{"formula": "PtAgIn4", "sg": "P4/mmm", "xc": "r²SCAN", "resistivity–mean free path product along the worst axis [×10⁻¹⁶ Ω m²]": 12.3}
{"formula": "tetragonal Ti11Sb5", "sg": "I422", "xc": "r²SCAN", "resistivity–mean free path product along the worst axis [×10⁻¹⁶ Ω m²]": 36.6}
{"formula": "Ag3BrCl3", "sg": "P21/m", "xc": "r2SCAN+rVV10", "resistivity–mean free path product along the worst axis [×10⁻¹⁶ Ω m²]": 182}
{"formula": "tetragonal Y2TiRh5B2", "sg": "P4/mbm", "xc": "r²SCAN", "resistivity–mean free path product along the worst axis [×10⁻¹⁶ Ω m²]": 67.7}
{"formula": "tetragonal HfAg", "sg": "P4/nmm", "xc": "r²SCAN", "resistivity–mean free path product along the worst axis [×10⁻¹⁶ Ω m²]": 19.2}
{"formula": "tetragonal YPt3Si", "sg": "I4mm", "xc": "r²SCAN", "resistivity–mean free path product along the worst axis [×10⁻¹⁶ Ω m²]": 17.2}
{"formula": "Pd4AgZn5", "sg": "P4/mmm", "xc": "r²SCAN", "resistivity–mean free path product along the worst axis [×10⁻¹⁶ Ω m²]": 12.8}
{"formula": "orthorhombic Pd4Cu3Te", "sg": "Fmmm", "xc": "r²SCAN", "resistivity–mean free path product along the worst axis [×10⁻¹⁶ Ω m²]": 20.8}